Task: estimate the PBEsol (partly with r2SCAN force constants) + T-matrix and Boltzmann transport result for a silicon dopant on an indium site in indium gallium zinc oxide (space group R3m, no. 160) (ordered model, charge +1, no free-carrier scattering, 1e20 defects/cm³, 300 K, relaxation-time approximation) (remark: the same calculation in r2SCAN missed its lab check on dopants that give free carriers; the defect's scattering is probably a little low; the real, disordered material conducts heat much less well).
Answer: phonon frequency (below which 50% of the heat is carried) 1.5 THz and phonon mean free path (below which 50% of the heat is carried) 220 nm

Q: What does HSE06 (partly with r2SCAN force constants) + T-matrix and Boltzmann transport give for Na on B's site in BN (space group F-43m) (charge -2, no free-carrier scattering, 1e20 defects/cm³, 300 K, relaxation-time approximation) (remark: the same calculation in r2SCAN missed its lab check on dopants that give free carriers; the defect's scattering is probably a little low)?
A: The phonon frequency (below which 50% of the heat is carried) is 6.2 THz and the phonon mean free path (below which 50% of the heat is carried) is 210 nm.